Simulation summary

| crystal | symmetry | system | functional | remark | result |
|---|---|---|---|---|---|
| ZnGaInO$_4$ | P2/m, #10 | Sn$_{\mathrm{In}}$-V$_{\mathrm{In}}$ pair, Ga and Zn ordered in rows, charge -1, spin 1/2, on the In site with 6 O at a mean 2.19 Å and the In site with 6 O at a mean 2.19 Å, about C1 symmetry, nucleus: In with 6 O at 2.14 to 2.22 Å, 5.07 Å from the atom with the most spin | hybrid DFT (HSE06) | the isotropic part lacks core polarization | smallest-magnitude principal component of the indium-115 hyperfine interaction -4.85 MHz; intermediate-magnitude principal value of the ¹¹⁵In hyperfine tensor -5.51 MHz; principal ¹¹⁵In hyperfine coupling constant of largest magnitude -5.68 MHz |
| 4H-SiC(0001) slab with every top-layer silicon atom terminated by one OH group | - | reaction O-H* + Ru(tmm)(CO)3 → O-Ru(CO)3(tmm·H)* (Ru(tmm)(CO)3 = tricarbonyl(trimethylenemethane)ruthenium), at a gas pressure of 10 Pa, in a 0.98 nm² simulation cell | transition-state theory on r²SCAN+rVV10 | this method missed its lab check on sticking probabilities; on the hexagonally stacked one of this polytype's two terraces; with estimated vibrations | log10 of the attempt frequency for reaction from the adsorbed state in s⁻¹ at 250 °C 13.2; log10(k/s⁻¹) from the adsorbed state at 250 °C -5.4 |